Calculated properties

crystal  symmetry  case  functional  remark  ¹⁷⁷Hf principal hyperfine coupling constant (smallest in magnitude) [MHz]  intermediate-magnitude principal value of the ¹⁷⁷Hf hyperfine tensor [MHz]  principal component of A(¹⁷⁷Hf) with the largest absolute value [MHz]
HfO2  Pca21  Mg on Hf's site next to a vacancy of O, charge -1, spin 1/2, on the O site with 3 Hf at a mean 2.10 Å, about C1 symmetry, nucleus: Hf with 7 O at 2.04 to 2.27 Å, 3.52 Å from the atom with the most spin  HSE06 hybrid DFT  hardly checked against measurements for such a metal; the electron may be partly the host's own; the orbital term is left out, and may be large; the isotropic part lacks core polarization  21.2  21.9  23.3